Q: What does r²SCAN+SOC give for V3Cr2W7 [Immm, orthorhombic] (+3.6% biaxial strain in the (100) plane)?
A: The density of states within about 0.4 eV of the Fermi energy is 0.525 states/eV per atom.

Task: estimate the PBEsol result for Nb3MoW [Cmcm, orthorhombic].
Answer: density of states within about 0.4 eV of the Fermi energy 0.845 states/eV per atom, G_Hill 73.77 GPa, Hill-averaged Young's modulus 199.7 GPa, highest zone-center phonon frequency of the computed cell 244.4 1/cm, mixing enthalpy with respect to I4/mmm Nb3Mo2 and I4/mmm Nb3W2 1.038 meV per atom and Hill-averaged Poisson ratio 0.353

Q: What does r2SCAN give for CrMoNi8 [P4/m]?
A: The density of states within about 0.4 eV of the Fermi energy is 1.167 states/eV per atom, the highest zone-center phonon frequency of the computed cell is 280.2 1/cm and the mixing enthalpy with respect to I4/m MoNi4 and I4/m CrNi4 is 5.156 meV per atom.

Task: estimate the SOGGA11 result for Fe2RuCo3Ga6 [C2/m].
Answer: density of states within about 0.4 eV of the Fermi energy 0.971 states/eV per atom, spin polarization near the Fermi level -14.04 % and largest atomic spin magnetic moment 0.402 μB

Q: What does HSE06 give for NbRh [P2/m, monoclinic]?
A: The density of states within about 0.4 eV of the Fermi energy is 0.738 states/eV per atom.

Q: What does r²SCAN+rVV10 give for Ca2NiPd [Immm]?
A: The density of states within about 0.4 eV of the Fermi energy is 0.426 states/eV per atom.

Task: estimate the HSE06 result for GeSi11C2 [R3m] (-1.6% uniaxial strain along [0001]).
Answer: density of states within about 0.4 eV of the Fermi energy 0.033 states/eV per atom, ΔE vs. the undeformed cell 3.460 meV per atom and applied uniaxial stress (σ > 0 for tension) -3.994 GPa

Q: What does LDA give for ordered Ta0.75Nb0.25Pt [Fmm2, orthorhombic]?
A: The density of states within about 0.4 eV of the Fermi energy is 0.777 states/eV per atom.

Task: estimate the AM05 result for AlB2-type titanium diboride.
Answer: density of states within about 0.4 eV of the Fermi energy 0.137 states/eV per atom

Task: estimate the r²SCAN+SOC result for SnPbSi4C2Ge4 [Cm, monoclinic].
Answer: density of states within about 0.4 eV of the Fermi energy 0.049 states/eV per atom

Q: What does rev-vdW-DF2 give for CaAl2PtPb [Fmm2, orthorhombic]?
A: The density of states within about 0.4 eV of the Fermi energy is 0.350 states/eV per atom.

Task: estimate the HISS+SOC result for Pt2CoNiCu2Al4 [Cm] (remark: doubtful: the cells may be in different spin or electronic states, so their differences needn't come from the stated change).
Answer: density of states within about 0.4 eV of the Fermi energy 0.328 states/eV per atom

Task: estimate the LDA (VWN) result for ordered HgSi0.25Ge0.75Te [P3m1, trigonal] (-2.25% biaxial strain in the (0001) plane).
Answer: density of states within about 0.4 eV of the Fermi energy 0.257 states/eV per atom

Task: estimate the OFR2 result for Ti2Co3NiAl6 [I4mm] (at 3 GPa).
Answer: density of states within about 0.4 eV of the Fermi energy 0.598 states/eV per atom

Q: What does PBEsol give for ScCoIr2B2 [Cccm] (+2% biaxial strain in the (010) plane, other dimensions held)?
A: The density of states within about 0.4 eV of the Fermi energy is 0.484 states/eV per atom, the ΔE vs. the undeformed cell is 17.02 meV per atom and the mean biaxial stress (tension positive) is 10.91 GPa.

Task: estimate the HSE06 result for CaLaPt4 [C2/m, monoclinic].
Answer: density of states within about 0.4 eV of the Fermi energy 0.530 states/eV per atom